Simulation summary

We ran r²SCAN+rVV10, against HSE06's band edges on Bi on Se's site in CdZn2Se3 [Cc] and found that its donor level below the CBM is 1.40 eV, its acceptor level position above Ev is 1.20 eV, its depth of the defect's deepest level from the nearer band edge is 0.87 eV, its defect emission peak energy is 0.90 eV and its defect capture barrier Eb (classical) is 0.68 eV.
We ran r²SCAN+rVV10, against HSE06's band edges on interstitial Cl in AsS [Pbcn] and found that its donor level below the CBM is 0.54 eV, its acceptor level position above Ev is 0.67 eV and its depth of the defect's deepest level from the nearer band edge is 0.54 eV.
We ran r²SCAN, against HSE06's band edges on a Pt atom occupying a Zr lattice site in monoclinic ZrO2 and found that its donor level below the CBM is 4.17 eV, its acceptor level position above Ev is 2.93 eV and its depth of the defect's deepest level from the nearer band edge is 2.27 eV.
We ran r²SCAN+rVV10, against HSE06's band edges on antisite W on the Ta sublattice in Ta2W2O11 [R-3m] and found that its donor level below the CBM is 0.93 eV and its depth of the defect's deepest level from the nearer band edge is 0.93 eV.